Simulation summary

Compound; Space group; System; Functional; Result; expt.
2H-ZnSe; -; ε_[0001] = +0.5%, uniaxial; PW91; computed direct gap E_g,dir 1.340 eV; unstrained ZnSe (wurtzite, P63mc): band gap = 2.8 eV
In₄Al₂B₂Sb₃As₅; C2; -; PET-OMAD-S+D3(BJ) (machine-learned potential); mean atomic volume 23.9 Å³ per atom; -
VIrSi; F4̄3m; -; DFT (LDA); bulk elastic modulus 225 GPa; -
Al₆Se₇; P2₁/m; (100) in-plane biaxial strain of +1%; DFT (PBE); mean atomic volume 22.0 Å³ per atom; -
ordered Al₀.₅Ga₀.₅N; Pmma; -; HSE06@PBE; computed E_gap 2.60 eV; -
Li₂MnSiO₄; Fmm2; +1% biaxial strain parallel to (100), zero out-of-plane strain; DFT (PBEsol); computed E_gap 1.80 eV; -
Cs3Cl2Br; Immm; -; WC; "VRH shear modulus G 6.69 GPa; aggregate Young's modulus Y (VRH) 17.29 GPa"; -
GeSe; -; 2D form; HSE06@PBE; computed direct gap E_g,dir 1.556 eV; -